Formula, System, Functional, Remark, "O 1s binding energy shift without final-state effects, relative to the O average in the defect-free film [eV]", Initial-state O 1s core-level binding energy shift relative to the same atom in the defect-free structure [eV]
low-density a-InGaZnO4 model with ρ = 4.75 g·cm⁻³, "O atom (bonded to 2 In and 2 Zn; 2.56 Å from the defect) at an O vacancy holding two H (charge 0; as two H on metals; the missing O was bonded to 2 In and 1 Ga; nearest metals Ga at 1.7 Å, In at 2.0 Å, In at 2.4 Å, Ga at 3.3 Å and Zn at 3.8 Å)", r2SCAN, not checked against measurements; a learned potential made the glass; with the core hole its sign may differ, 0.17, 0.47